amorphous Si<sub>3</sub>N<sub>4</sub> bearing fluorine and NH in a rearranged geometry, one impact of a neutral 35 eV Ar atom, normally incident, offset 0.1 Å from the centre of the widest interatomic gap at the top, straight-line path 0.24 Å from the H 1.7 Å below the top and 0.37 Å from the N 2.5 Å below the top, T<sub>s</sub> = 0 K, depth positive into the host from its highest atom, negative above | r2SCAN molecular dynamics (remark: one trajectory, not a mean; a learned potential made the glass) | kinetic energy of the substrate at t = 267.6 fs: 5.11 eV
hydroxylated (001) surface of monoclinic HfO<sub>2</sub> with 7.6 bridging OH per nm², one impact of a neutral 25 eV Ar atom, incident along the normal, aimed at a point 0.1 Å from the highest Hf atom, on a line that passes 1.83 Å from O at the top and 1.78 Å from O 0.3 Å below the top, slab at 0 K, depths below the host's highest atom, negative above it | r2SCAN molecular dynamics (remark: one trajectory, not a mean) | kinetic energy of the substrate at t = 38.9 fs: 9.69 eV | kinetic energy of the substrate at t = 47.9 fs: 8.98 eV | kinetic energy of the substrate at t = 56.9 fs: 7.18 eV | kinetic energy of the substrate at t = 65.9 fs: 5.83 eV | kinetic energy of the substrate at t = 74.9 fs: 5.06 eV | kinetic energy of the substrate at t = 115 fs: 4.77 eV
F/Si(100)-(2×1) (two F per dimer, one on each atom), one impact of a neutral 5 eV F atom, polar angle 0°, aim 0.1 Å from highest Si, trajectory clearing F at 1.5 Å above the top by 0.59 Å and Si at the top by 0.10 Å, T<sub>slab</sub> = 0 K, depth origin at the host's highest atom, positive downward | r2SCAN molecular dynamics (remark: the total energy wasn't well conserved; one trajectory, not a mean) | kinetic energy of the substrate at t = 1.2 fs: 0.00 eV | kinetic energy of the substrate at t = 9.9 fs: 0.00 eV | kinetic energy of the substrate at t = 18.8 fs: 0.07 eV | kinetic energy of the substrate at t = 32.9 fs: 3.25 eV | kinetic energy of the substrate at t = 48.7 fs: 3.17 eV | kinetic energy of the substrate at t = 66.1 fs: 3.65 eV
Cu(111) without adsorbates, one impact of a neutral 50 eV Ar atom, angle to normal: 75°, impact parameters: 1.76 Å and 1.16 Å (two top-layer Cu atoms), slab temperature: 0 K, depth origin: topmost host atom, positive downward | r2SCAN molecular dynamics (remark: one trajectory, not a mean) | kinetic energy of the substrate at t = 26 fs: 0.00 eV | kinetic energy of the substrate at t = 30.1 fs: 0.00 eV | kinetic energy of the substrate at t = 59.8 fs: 0.26 eV | kinetic energy of the substrate at t = 67.6 fs: 0.67 eV | kinetic energy of the substrate at t = 85.8 fs: 1.08 eV | kinetic energy of the substrate at t = 115.8 fs: 0.59 eV
bare Ru(0001), one impact of a neutral 25 eV Cl atom, incident along the normal, on a line that passes 0.77 Å from Ru at the top and 1.30 Å from Ru 2.0 Å below the top, slab at 0 K, depths below the host's highest atom, negative above it | r2SCAN molecular dynamics (remark: one trajectory, not a mean) | kinetic energy of the substrate at t = 0.7 fs: 0.00 eV | kinetic energy of the substrate at t = 5.9 fs: 0.00 eV | kinetic energy of the substrate at t = 11 fs: 0.00 eV | kinetic energy of the substrate at t = 16.3 fs: 0.20 eV | kinetic energy of the substrate at t = 20.2 fs: 3.39 eV | kinetic energy of the substrate at t = 24.1 fs: 9.19 eV